r2SCAN on HSE06 geometries predicts that the Si-Si pair (Si<sub>C</sub>–Si<sub>C</sub>) in 4H-SiC (P6<sub>3</sub>mc, #186) (4H polytype, charge +1, spin 1/2, on the hexagonal site of C and the hexagonal site of C, about Cs symmetry, nucleus: Si with 4 C at 1.85 to 1.90 Å, 3.72 Å from the atom with the most spin, mean of 2 alike) has a spin density integrated over the atom's Voronoi cell of 0.005 electrons. LAK on r2SCAN geometries gives an O atom (bonded to 2 Ga and 1 Zn; 3.35 Å from the defect) at an O vacancy (charge 0; the missing O was bonded to 1 Ga and 3 Zn; nearest metals Zn at 1.5 Å, Zn at 1.6 Å, Zn at 1.9 Å, Ga at 1.9 Å and Zn at 3.7 Å) in amorphous Ga-Zn-O with Ga:Zn = 1:1 (remark: such values missed their lab check; a learned potential made the glass) a C_Q (e²qQ/h) of ¹⁷O of 4.66 MHz. ωB97M-V//r2SCAN+rVV10 gives the reaction Cl* + H* → HCl(g) (recombinative desorption) at two top atoms that face each other across a trough (Ga-Cl and N-H) on otherwise clean GaN(10-10) (1.32 nm² cell) (remark: r2SCAN+rVV10 missed its lab check on barriers; no saddle was found) a barrier height of 2.91 eV. r2SCAN meta-GGA gives the recoil ejection of Ni from the surface of adsorbate-free Ni(111) (Ni at the very top of the surface launched straight out along the normal, 9×Ni-Ni bonds, A = 0.62 nm², T = 0 K) a mean length of the Ni-Ni bonds anchoring it to the surface, before the kick of 2.45 Å, a net Bader charge of the kicked nickel atom prior to recoil of -0.03 e and a pre-recoil average Bader net charge of the nickel atoms bonded to it of -0.01 e. r2SCAN meta-GGA predicts that HfO<sub>2</sub>/Ge(001) interface with a nearby oxygen vacancy (in amorphous HfO<sub>2</sub>, 3.4 Å from interface 1 (HfO<sub>2</sub> on the top Ge(001) surface), site bonded to 3 Hf) (remark: one site in one model; shallow levels aren't counted; a lower structure may be missing) has a defect charge stable across the Ge bandgap of 2 e. r2SCAN meta-GGA gives an O atom (bonded to 3 Ga; 2.91 Å from the defect) at an O vacancy (charge +2; the missing O was bonded to 3 Ga; nearest metals Ga at 2.1 Å, Ga at 2.1 Å, Ga at 2.2 Å, Ga at 3.1 Å and Ga at 3.1 Å) in a-Ga<sub>2</sub>O<sub>3</sub> (remark: not checked against measurements; a learned potential made the glass; without the cell's charged background, about 0.2 eV higher per unit of positive charge; with the core hole its sign may differ) an initial-state O 1s core-level shift (CLS) from the mean O binding energy in the defect-free film of 0.32 eV and a change in the atom's initial-state O 1s binding energy on introducing the defect of 0.43 eV. r2SCAN+rVV10 predicts that the reaction In-O + HBr → In-Br + H-O of one molecule with one In-O bond in In<sub>2</sub>O<sub>3</sub> (amorphous) (for cleavage of one 2.06 Å bond selected for a low transition-state energy, where the attacked In has 5 O neighbors and the departing O has 3 In neighbors, with angles of 119° and 122° to the bond at that O) (remark: this method missed its lab check on reaction energies; a learned potential made the glass; other bonds change too; the search is unsure in glasses with a metal; the molecule falls apart with no barrier; the attacked bond doesn't fully break; includes a lasting rearrangement of the glass) has a free energy change of the reaction at 25 °C with every gaseous species at 1 bar of 0.87 eV, a free energy change of the reaction at 400 °C with every gaseous species at 1 bar of 1.47 eV and a free energy change of the reaction at 900 °C with every gaseous species at 1 bar of 2.26 eV. r2SCAN meta-GGA predicts that the C-Te pair (C<sub>As</sub>–Te<sub>As</sub>) in AlAs (charge 0, Cs symmetry, atom: the defect's C, with 4 Al as neighbours) (remark: further local modes may be missing) has an on-site IFC along the stiffest principal axis (rest of the lattice fixed) of 15.6 eV/Å², an on-site IFC (intermediate axis, other atoms fixed) of 14.1 eV/Å² and a minimum principal value of the onsite force-constant tensor Φ<sub>ii</sub> (all other atoms clamped) of 13.8 eV/Å². r2SCAN+rVV10 predicts that fluorinated MgO(111) with 13.1 bridging F per nm² and 6.6 adsorbed HF per nm² (0.92 nm² surface cell) (remark: a rebuilt layer, which a real surface needn't reach; from a provisional projection) has a pre-modification mean ICOHP of the back bonds to Mg that survive, at surface O that becomes bonded to 1 added H of -1.36 eV and an average O-Mg back-bond ICOHP after surface modification (unbroken bonds, surface O with 1 added H) of -1.21 eV. RPBE//rev-vdW-DF2 predicts that AlCl3 adsorbed on Al-terminated RuAl(100) precovered with 1.9 dmbd per nm² (1.61 nm² cell, dmbd: 2,3-dimethylbutadiene) (remark: the same calculation in rev-vdW-DF2 missed its lab check on clean surfaces; the clean surface's cell may differ in width) has an adsorption energy difference from the bare surface (positive if weaker) of 0.54 eV. HSE06 hybrid DFT predicts that Nb on Zr's site next to a vacancy of O in monoclinic ZrO2 (P21/c) (charge 0, spin 1/2, on the O site with 4 Zr at a mean 2.21 Å, about C1 symmetry, nucleus: Zr with 7 O at 2.05 to 2.28 Å, 3.41 Å from the atom with the most spin) (remark: hardly checked against measurements for such a metal; the isotropic part lacks core polarization) has a b(⁹¹Zr) (axial hf coupling, A∥ = a + 2b) of -0.41 MHz. detailed balance with unit sticking on rev-vdW-DF2 predicts that Al(MeCp)I2 adsorbed on Al-terminated D023-ZrAl3(110) (remark: this method missed its lab check on binding energies; some starts fell apart, so it may be short-lived) has a log10 of the thermal desorption rate constant k<sub>des</sub> in s⁻¹ at 200 °C of -8.0, a log10 of the thermal desorption rate constant k<sub>des</sub> in s⁻¹ at 300 °C of -3.5 and a log10 of the thermal desorption rate constant k<sub>des</sub> in s⁻¹ at 400 °C of -0.4.